Computed values

Ga3Al3NAs5 in Pmm2, +0.8% biaxial strain in the (001) plane | HSE06@PBE | calculated smallest direct gap: 1.248 eV
InAl2GaAs3Sb in No. 1, P1 atomic arrangement with 54% mixed pairs | r2SCAN | ΔHf: -0.4 eV atom⁻¹
rhombohedral aluminium carbide, under biaxial strain of +3% in the (0001) plane | PBE0 | calculated electronic band gap: 2.8 eV [observed: unstrained Al4C3 (R-3m): band gap 3.0 eV (approximate value)]
LiOs2CuO6 in No. 155 | MACE-MPA-0 (machine-learned potential) | average volume per atom: 10 Å^3/atom